Calculated properties

[PBEsol+D3] Al3 Ga1 O6 [R3, no. 146], neutral gallium antisite on the aluminum site (site 2 of 3), 40-atom cell, from the pure elements (remark: doubtful: it includes the strain energy of another functional's geometry): defect formation enthalpy ΔH_f = 2.86 eV
[GGA-PBEsol] CsCl-type ZnAu, neutral zinc vacancy, 32-atom cell, Au-rich: defect formation enthalpy ΔH_f = 0.27 eV
[GGA-PBE] In2GaAlN4 [P3m1], neutral Al-on-Ga antisite, 32-atom cell, from the pure elements: defect formation enthalpy ΔH_f = -1.72 eV
[GGA-PBEsol] Al1 Ga2 N3 [Imm2, no. 44], neutral gallium vacancy, 30-atom cell, from the pure elements: defect formation enthalpy ΔH_f = 7.58 eV
[r²SCAN] VWN2 [Imm2], neutral W vacancy, 32-atom cell, from the pure elements: defect formation enthalpy ΔH_f = -0.15 eV
[r²SCAN] Cu2 In1 O4 Sc1 [P3̄m1, no. 164], neutral copper antisite on the indium site, under -1% of biaxial strain in the (0001) plane, 32-atom cell, from the pure elements (remark: doubtful: it includes the strain energy of another functional's geometry): defect formation enthalpy ΔH_f = 2.84 eV
[MACE-MPA-0 (machine-learned potential)] inverse Heusler Mn2CoSi [F-43m], neutral Mn vacancy (next to 4 Mn and 4 Si), 32-atom cell, from the pure elements: defect formation enthalpy ΔH_f = 0.95 eV
[r²SCAN+D3(BJ)] Al1 Ga1 In1 P3 [P3m1, no. 156], neutral phosphorus vacancy (next to 3 Al and 1 Ga), 36-atom cell, from the pure elements (remark: doubtful: it includes the strain energy of another functional's geometry): defect formation enthalpy ΔH_f = 4.84 eV
[optB86b-vdW] Ga2 In2 Se3 Te1 [P3m1, no. 156], neutral tellurium vacancy, 32-atom cell, from the pure elements (remark: doubtful: it includes the strain energy of another functional's geometry): defect formation enthalpy ΔH_f = 0.91 eV
[PBE+D3(BJ)] Hf2SSe2Te [P3m1], neutral Hf interstitial, 24-atom cell, from the pure elements: defect formation enthalpy ΔH_f = -1.12 eV
[WC] Nb2 O8 Ta1 V1 [Cmm2, no. 35], neutral oxygen vacancy (site 4 of 4), 24-atom cell, from the pure elements (remark: doubtful: it includes the strain energy of another functional's geometry): defect formation enthalpy ΔH_f = 6.33 eV
[GGA-PBEsol] Si2 Sn1 [P3m1, no. 156], neutral tin vacancy (site 2 of 4), 36-atom cell, Sn-rich: defect formation enthalpy ΔH_f = 2.11 eV
[MACE-MPA-0 (machine-learned potential)] As2 In4 P1 Sb1 [Pm, no. 6], neutral antimony antisite on the indium site (next to 1 As, 1 P and 2 Sb), 32-atom cell, from the pure elements: defect formation enthalpy ΔH_f = 1.09 eV
[PET-OMAD-S (machine-learned potential)] Hg1 Pd2 Sb1 [Fm3̄m, no. 225], neutral palladium antisite on the mercury site, 32-atom cell, from the pure elements: defect formation enthalpy ΔH_f = -0.34 eV
[rev-vdW-DF2] S2 Se2 Ta1 W1 [P3m1, no. 156], neutral tantalum vacancy, 24-atom cell, from the pure elements: defect formation enthalpy ΔH_f = 4.06 eV
[r²SCAN] hcp Re [P63/mmc], neutral Re interstitial, 48-atom cell, from the pure elements (remark: doubtful): defect formation enthalpy ΔH_f = 6.63 eV
[optB86b-vdW] osbornite (TiN), neutral nitrogen self-interstitial, 54-atom cell, Ti-rich (remark: doubtful: it includes the strain energy of another functional's geometry): defect formation enthalpy ΔH_f = 9.04 eV
[MACE-MPA-0+D3(BJ) (machine-learned potential)] InGa2N3 [P63mc], neutral In vacancy, 36-atom cell, from the pure elements: defect formation enthalpy ΔH_f = 5.29 eV
[MACE-MPA-0+D3(BJ) (machine-learned potential)] Cd1 H2 O2 [P3̄m1, no. 164], neutral oxygen vacancy, under -1.6% of biaxial strain in the (0001) plane (on the ordered crystal's own axes), 45-atom cell, from the pure elements: defect formation enthalpy ΔH_f = 3.82 eV
[GGA-PBE] Be5 Hf1 [P6/mmm, no. 191], neutral beryllium antisite on the hafnium site, 54-atom cell, Be-rich: defect formation enthalpy ΔH_f = 1.28 eV
[LDA] Al1 As8 Ga7 [Cm, no. 8], neutral gallium vacancy (site 4 of 5), 32-atom cell, from the pure elements (remark: doubtful: it includes the strain energy of another functional's geometry): defect formation enthalpy ΔH_f = 3.61 eV
[PET-OMAD-S (machine-learned potential)] C2 Hf1 Ta1 [P4/mmm, no. 123], neutral carbon vacancy (next to 2 Hf and 4 Ta), 32-atom cell, from the pure elements: defect formation enthalpy ΔH_f = 1.12 eV
[PET-OMat-S (machine-learned potential)] Al3 Ga2 In1 N6 [Cm, no. 8], neutral nitrogen vacancy (site 6 of 6), 36-atom cell, from the pure elements: defect formation enthalpy ΔH_f = 3.29 eV
[PET-OMat-S (machine-learned potential)] Cr1 Cu1 S2 [R3m, no. 160], neutral chromium antisite on the copper site, 28-atom cell, from the pure elements: defect formation enthalpy ΔH_f = 0.58 eV
[GGA-PBE] Al8 C3 N4 [R3̄m, no. 166], neutral nitrogen vacancy (site 2 of 2), 45-atom cell, from the pure elements (remark: doubtful: it includes the strain energy of another functional's geometry): defect formation enthalpy ΔH_f = 4.50 eV
[r²SCAN] Si4 Sn3 [Cm, no. 8], neutral silicon vacancy (site 8 of 8), 42-atom cell, Si-rich: defect formation enthalpy ΔH_f = -0.46 eV
[r²SCAN] Al1 As3 Ga2 [P3m1, no. 156], neutral aluminum antisite on the arsenic site (next to 4 Ga), 24-atom cell, from the pure elements (remark: doubtful: it includes the strain energy of another functional's geometry): defect formation enthalpy ΔH_f = 2.50 eV
[GGA-PBE] Ti4C3N [R-3m], neutral N vacancy, 32-atom cell, from the pure elements: defect formation enthalpy ΔH_f = 2.65 eV
[LDA] Al1 Ga1 N2 [Cm, no. 8], neutral gallium antisite on the aluminum site (site 2 of 3), 36-atom cell, from the pure elements (remark: doubtful: it includes the strain energy of another functional's geometry): defect formation enthalpy ΔH_f = 1.88 eV
[PBE+D3(BJ)] MgSnBi2 [R3m], neutral Mg-on-Sn antisite, 28-atom cell, from the pure elements (remark: doubtful: it includes the strain energy of another functional's geometry): defect formation enthalpy ΔH_f = 0.32 eV
[GGA-PBE] Al4 As2 In1 P3 [Cm, no. 8], neutral aluminum antisite on the arsenic site (site 1 of 2), 30-atom cell, from the pure elements (remark: doubtful): defect formation enthalpy ΔH_f = 3.59 eV
[r²SCAN] I1 Tl1 [I4/mmm, no. 139], neutral thallium vacancy, under +1% of biaxial strain in the (001) plane, 32-atom cell, I-rich (remark: doubtful: it includes the strain energy of another functional's geometry): defect formation enthalpy ΔH_f = 0.35 eV